First-principles data

C9H8O4 (space group P-1)
functional: r²SCAN+rVV10
energy separation between the two highest valence bands: 0.00 eV

Pa2BeB10 (space group Pbam)
functional: DFT-r2SCAN
dip position in the reflection spectrum: 550 nm
reflectance at the local minimum of the reflection spectrum: 36 %